Computed values

Formula, System, Functional, Remark, Lower principal in-plane strain from the bulk's lattice (positive if tensile) [%], Higher principal in-plane strain from the bulk's lattice (positive if tensile) [%], Energy gained by relaxing the in-plane lattice [meV per cation]
free-standing (101) slab of tetragonal (P42/nmc) Hf₀.₅Zr₀.₅O₂ with 5 cation layers, "indexed on a 3.6 × 3.6 × 5.2 Å cell, Hf and Zr in alternate planes, in-plane lattice relaxed, with areas as cut, bare", r²SCAN+rVV10, not checked against measurements, -3.83, -2.55, 45.6
"freestanding ZrO₂ membrane with (001) faces and 2 cation layers, derived from the monoclinic P21/c polymorph", "clean slab with optimized in-plane lattice vectors, areas as cleaved", r²SCAN+rVV10, "not checked against measurements; the film left that phase as it relaxed, and what it became depends on the search", -10.24, 7.58, 845.0